DFT results

BiInHf4 in No. 65
functional: PBEsol
heat of formation: -0.18 eV per atom

SnIrHfLi in No. 216
functional: BLYP
heat of formation: -0.68 eV per atom

TiLi2K2Se4 in No. 21
functional: HSE06
heat of formation: -1.41 eV per atom

SnCdPbSe3 in No. 156
functional: PET-OMAD-S (machine-learned potential)
heat of formation: -0.48 eV per atom

Mg2ZrTiIr2Zn2 in P-4m2
functional: SOGGA
heat of formation: -0.42 eV per atom

MoTi2C2 in No. 187
functional: HSE06
remark: doubtful: it includes the strain energy of another functional's geometry
heat of formation: -0.58 eV per atom

Ca2Zn4AlSi3 in C222
functional: PET-OMat-S (machine-learned potential)
heat of formation: -0.22 eV per atom

PtSn2VTe8 in No. 156
functional: vdW-DF2
remark: doubtful: it includes the strain energy of another functional's geometry
heat of formation: -0.05 eV per atom

IrPtW2Mo3Ti in No. 6
functional: r2SCAN
heat of formation: -0.20 eV per atom

Al4PtRu2 in No. 166
functional: MACE-MPA-0 (machine-learned potential)
heat of formation: -0.68 eV per atom

Mn2TaS6 in No. 12, spins ferromagnetic
functional: r²SCAN+D3(BJ)
heat of formation: -0.98 eV per atom

AgH4C2N3S2 in P21/c
functional: r²SCAN+D3(BJ)
heat of formation: -0.15 eV per atom

AlHf2N in No. 160
functional: RPA@r²SCAN
heat of formation: -1.06 eV per atom

Ga2In5N7 in No. 160
functional: PBEsol
heat of formation: -0.10 eV per atom

TaMoTiC3 in No. 12
functional: MS-PBEl
remark: doubtful: it includes the strain energy of another functional's geometry
heat of formation: -0.48 eV per atom

Cd2PbSSe2 in No. 44
functional: vdW-DF2
heat of formation: -0.66 eV per atom

B3Al5Sb7As in No. 160
functional: mBEEF
remark: doubtful: it includes the strain energy of another functional's geometry
heat of formation: 0.07 eV per atom

NbScN2 in No. 187
functional: LDA
remark: doubtful: it includes the strain energy of another functional's geometry
heat of formation: -1.86 eV per atom

Cu5AgRu2 in No. 156
functional: PBEsol
heat of formation: 0.24 eV per atom

Ca4N2Se in No. 63
functional: LDA
remark: doubtful: it includes the strain energy of another functional's geometry
heat of formation: -1.57 eV per atom

Ba2HfSe4 in I4/mmm
functional: MACE-MPA-0 (machine-learned potential)
heat of formation: -1.75 eV per atom

Mg2LaSi2 in P4/mmm
functional: vdW-DF2
heat of formation: -0.38 eV per atom

Cu5Ta in No. 189
functional: PBEsol
heat of formation: 0.09 eV per atom

Cu2LaYS4 in I-4m2
functional: HSE06
heat of formation: -1.41 eV per atom